r²SCAN+rVV10 predicts that an I atom (bonded to H, and to 2 Mo of the surface) of intact adsorbed HI on clean Mo(110) surface (surface coverage 0.89 nm⁻²) (remark: at best metastable, as a reacted form is lower) has an interatomic distance between bonded I and H atoms of 1.71 Å, a shortest I–Mo_surf bond distance of 2.80 Å, a largest I(adsorbate)–Mo(surface) bond distance of 2.84 Å and a z − z(top heavy atom of the adsorbate-free surface) of 2.5 Å.